Simulation summary

[DFT (PBEsol)] Ge₂Bi₂Te₅ (space group Cm): V/N = 31.3 Å³/atom